Calculated properties

- amorphous oxide of Ga and Zn in the atomic ratio 1:1, O atom (bonded to 2 Ga and 1 Zn; 3.05 Å from the defect) at an O vacancy (charge +2; the missing O was bonded to 1 Ga and 3 Zn; nearest metals Ga at 2.1 Å, Zn at 2.2 Å, Zn at 2.2 Å, Zn at 2.2 Å and Ga at 3.0 Å): LAK on r²SCAN geometries (remark: such values missed their lab check; a learned potential made the glass; includes a lasting rearrangement of the glass) nuclear quadrupole coupling constant C_Q of ¹⁷O 5.22 MHz
- diamond cubic Si (Fd-3m), Ta on Si's site, neutral, 1 unpaired electron, 1e20 defects/cm³: r²SCAN + T-matrix and Boltzmann transport (remark: this method missed its lab check; leaves out scattering by the defect's spin or reorientation; rough, as its electronic state depends on the k-points; sensitive to a small gap between the defect's levels) ⟨τph-def⁻¹⟩ at 1 THz (mass difference only) 1.0 ns⁻¹, ⟨τph-def⁻¹⟩ at 1.5 THz (mass difference only) 9.0 ns⁻¹, ⟨τph-def⁻¹⟩ at 2 THz (mass difference only) 88 ns⁻¹, ⟨τph-def⁻¹⟩ at 3 THz (mass difference only) 190 ns⁻¹, ⟨τph-def⁻¹⟩ at 4 THz (mass difference only) 78 ns⁻¹, ⟨τph-def⁻¹⟩ at 6 THz (mass difference only) 72 ns⁻¹